When Cs2RbI3Br6 in C2/m is calculated with HSE06, the formation energy is -1.10 eV/atom.

We ran r²SCAN on AsGePZn in Cc, monoclinic and found that its formation energy is -0.26 eV/atom.

We ran PET-OMAD-S (machine-learned potential) on Ag₂SSnTe₂ in Cmc2₁, orthorhombic and found that its formation energy is -0.10 eV/atom.

We ran PBEsol on Ba₃Ir₄SrTa₄ in I4mm, tetragonal and found that its formation energy is -0.25 eV/atom.

We ran r2SCAN+D3(BJ) on ZnP₂ (zinc diphosphide) in Pna2₁, orthorhombic and found that its formation energy is -0.31 eV/atom. As measured, ZnP2 (phase not stated) has a formation enthalpy of -24.3 kcal/mol (298 K).

When Au₃CuLi₁₆ in I4/m, tetragonal is calculated with r2SCAN+SOC, the formation energy is -0.23 eV/atom.

We ran BEEF-vdW on BaPdSn in P2₁3, cubic (remark: doubtful: it includes the strain energy of another functional's geometry) and found that its formation energy is -0.71 eV/atom.

When Cu₃PdPt₂ in P4/mmm, tetragonal is calculated with r²SCAN, the formation energy is -0.14 eV/atom.